Formula  Symmetry  Functional  Result
K2PaBr2Cl4  I4/mmm  r2SCAN+rVV10  VB1–VB2 splitting in the spin channel of the VBM 2.81 eV; magnitude of the VBM offset between spin channels 2.84 eV
RbGdZnS3  Cmcm  r2SCAN+rVV10  VB1–VB2 splitting in the spin channel of the VBM 0.00 eV